Computed values

Compound, Space group, System, Method, Remark, Result
monoclinic PuRbGeSe3, P21/m, -, r2SCAN+rVV10, -, average QTAIM charge of Rb 0.81 e; average QTAIM charge of Pu 1.72 e; average QTAIM charge of Ge 0.57 e; average QTAIM charge of Se -1.03 e
AuRhTe2, R-3m, -, r2SCAN+rVV10, -, volume-specific absorption cross-section σ_abs/V of a small sphere in H₂O (400–700 nm) 12 μm²/μm³; volume-specific absorption cross-section σ_abs/V of a small sphere in H₂O (700–1350 nm) 2.3 μm²/μm³
tetragonal Ca5Ge3, I4/mcm, -, DFT-r2SCAN, -, distance between nearest germanium atoms 2.56 angstrom; distance between the nearest calcium and germanium atoms 3.02 angstrom
LiNbO3-type nickel titanate, -, -, GW (G0W0 from r2SCAN), -, calculated minimum vertical gap between the valence and conduction bands 3.44 eV; calculated band gap including spin-orbit coupling 3.42 eV; QP renormalization factor Z_VBM 0.68; Z factor at the conduction band edge 0.69
tetragonal Pt2MnMg, I4/mmm, -, DFT-r2SCAN, -, density of states at the Fermi level with spin-orbit coupling 0.19 per eV per atom; atomisation energy per atom including spin-orbit effects 4.59 eV/atom
tetragonal BiInPd2, P4/mmm, -, DFT-r2SCAN, -, mean Bader atomic volume of palladium 19.1 Å3; mean Bader atomic volume of indium 16.1 Å3; mean Bader atomic volume of bismuth 23.9 Å3
tetragonal Y4AsS3, I4/mmm, -, DFT-r2SCAN, -, mean Bader atomic volume of yttrium 15.4 Å3; mean Bader atomic volume of arsenic 31.8 Å3; mean Bader atomic volume of sulfur 27.6 Å3
monoclinic NaWO6P, P21/c, -, DFT-r2SCAN, -, ΔE(VB1–VB2) 0.00 eV
monoclinic InRb3Br6, P21/c, -, r2SCAN + SOC, -, valence-band spin splitting Δ_v 0.00 meV; valence-band spin-splitting coefficient α 0.00 eV Å; spin splitting Δ_CB 0.00 meV; conduction-band spin-splitting coefficient α 0.00 eV Å
orthorhombic Mn2Ca4O7, Cmce, -, r2SCAN+U, -, energy separation to the next valence band of the same spin 0.52 eV
hexagonal Sn2Zn3Rh2, P63/mmc, -, DFT-r2SCAN, -, average QTAIM charge of Rh -0.95 e; average QTAIM charge of Zn 0.30 e; average QTAIM charge of Sn 0.49 e
cubic SnGaNb6, Pm-3, -, DFT-r2SCAN, -, net magnetization 0.14 T; DOS spin polarization at E_F 0.0 %
tetragonal CuLaSb2, P4/nmm, -, r2SCAN+rVV10, -, imaginary part of the dielectric constant due to interband transitions at 0.5 eV 21; imaginary part of the dielectric constant due to interband transitions at 0.75 eV 23; imaginary part of the dielectric constant due to interband transitions at 1 eV 12; imaginary part of the dielectric constant due to interband transitions at 1.25 eV 9.7; imaginary part of the dielectric constant due to interband transitions at 1.5 eV 13; imaginary part of the dielectric constant due to interband transitions at 2 eV 14
tetragonal La4PTe3, I4/mmm, -, r2SCAN+rVV10, -, imaginary part of the dielectric constant due to interband transitions at 0.5 eV 31; imaginary part of the dielectric constant due to interband transitions at 0.75 eV 5.9; imaginary part of the dielectric constant due to interband transitions at 1 eV 2.3; imaginary part of the dielectric constant due to interband transitions at 1.25 eV 1.4; imaginary part of the dielectric constant due to interband transitions at 1.5 eV 1.5; imaginary part of the dielectric constant due to interband transitions at 2 eV 2.5
orthorhombic Al4Ag2La, Cmmm, -, DFT-r2SCAN, -, formation energy -0.24 eV/atom
tetragonal Yb2Rb2SbP, P4mm, -, r2SCAN+rVV10 shifted to the HSE06 gap, -, refractive index in the long-wavelength limit 2.55; high-frequency dielectric constant 6.50; refractive index n (λ = 589 nm) 3.06; long-wavelength birefringence 0.094; Δn at 589 nm 0.291; direct optical absorption onset E_onset at 1 μm⁻¹ 1.72 eV
monoclinic LiCu2BP2O10H2, C2/c, -, DFT-r2SCAN, -, net magnetization 0.13 T
cubic AlNiAs, F-43m, -, DFT-r2SCAN, -, formation energy -0.45 eV/atom
tetragonal Zn2Rh4MnHf, P4/mmm, -, DFT-r2SCAN, "metallic, and in good metals electrons carry most of the heat", B/G 2.39; longitudinal sound velocity 5.15 km/s; transverse sound velocity 2.67 km/s; mean sound speed 2.99 km/s; Debye temperature T_D 366 K; minimum lattice contribution to the thermal conductivity 0.99 W m⁻¹ K⁻¹
La2MgRh5B2, P4/mbm, -, DFT-r2SCAN, -, "plasma frequency 3.85 eV; √⟨v_F²⟩ 5.09 ×10⁵ m/s; ρ_0 × λ 18.1 ×10⁻¹⁶ Ω m²; ħω_p,min 3.20 eV; ħω_p (max) 4.90 eV; resistivity × MFP along the best axis 11.0 ×10⁻¹⁶ Ω m²"
orthorhombic thallium(I) perchlorate (TlClO4), Pnma, -, r2SCAN + SOC, -, valence-band spin splitting Δ_v 0.00 meV; valence-band spin-splitting coefficient α 0.00 eV Å; spin splitting Δ_CB 0.00 meV; conduction-band spin-splitting coefficient α 0.00 eV Å
monoclinic Cd2Mg2Te3Se, C2, -, r2SCAN+rVV10, -, C11 62.1 GPa; C12 37.8 GPa; C13 30.2 GPa; C22 53.8 GPa; C23 37.4 GPa; C33 60.6 GPa
tetragonal Al2Rh4MgSc, P4/mmm, -, DFT-r2SCAN, -, R(450 nm) 38 %; R(550 nm) 56 %; R(633 nm) 55 %; R(650 nm) 55 %
tetragonal Rh4TiHf3, P4/mmm, -, DFT-r2SCAN, -, imaginary part of the dielectric constant due to interband transitions at 3 eV 13; imaginary part of the dielectric constant due to interband transitions at 5 eV 13
tetragonal MoWV2, P4/mmm, -, DFT-r2SCAN, -, N_3d(E_F) of V in states/(eV·V atom) 0.67; N_5d(E_F) of W in states/(eV·W atom) 0.50; N_4d(E_F) of Mo in states/(eV·Mo atom) 0.52
La3CoSi2, Pnma, -, DFT-r2SCAN, -, average QTAIM charge of La 1.27 e; average QTAIM charge of Co -0.72 e; average QTAIM charge of Si -1.54 e
monoclinic AlMg2Si, P21/m, -, DFT-r2SCAN, -, B_0 56 GPa
rhombohedral Zn16RhY2, R3m, -, DFT-r2SCAN, -, cell volume per atom 15.4 Å³/atom
Ir3Ga, I4/mmm, -, DFT-r2SCAN, -, imaginary part of the dielectric constant due to interband transitions at 0.5 eV 57; imaginary part of the dielectric constant due to interband transitions at 0.75 eV 51; imaginary part of the dielectric constant due to interband transitions at 1 eV 41; imaginary part of the dielectric constant due to interband transitions at 1.25 eV 47; imaginary part of the dielectric constant due to interband transitions at 1.5 eV 49; imaginary part of the dielectric constant due to interband transitions at 2 eV 40
orthorhombic RhSr, Pnma, -, DFT-r2SCAN, -, principal EFG component V_zz at the Sr site -4.95 ×10²¹ V/m²; (V_xx − V_yy)/V_zz at the Sr site 0.12; Sr NQCC (absolute value) 36.5 MHz; highest NQR transition frequency for Sr 6.07 MHz; principal EFG component V_zz at the Rh site 6.76 ×10²¹ V/m²; (V_xx − V_yy)/V_zz at the Rh site 0.54
hexagonal Sn6Mn6Tm, P6/mmm, 119Sn Mössbauer spectrum, DFT-r2SCAN, -, site-averaged isomer shift δ_IS (CaSnO3 or SnO2 reference) 1.90 mm/s
tetragonal GaZnSrGe2, I-4m2, -, DFT-r2SCAN, -, mean Bader atomic volume of strontium 19.6 Å3; mean Bader atomic volume of zinc 17.7 Å3; mean Bader atomic volume of gallium 19.9 Å3; mean Bader atomic volume of germanium 24.5 Å3